DFT results

With ωB97M-V/SMD//B3LYP-D4, we obtain for hydrolytic cleavage of the gallium–nitrogen bond of the GaN model compound Ga(OH)2(H2O)-NH2 by H3O⁺ in aqueous acid (extra explicit H2O: 3, etchant: 1 mol/L, reaction type: hydrolysis) (remark: this method missed its lab check; includes the metal's uptake of water; the metal may hold too few waters) an electronic energy of the reactant complex relative to the separated reactants of -76.8 kJ/mol.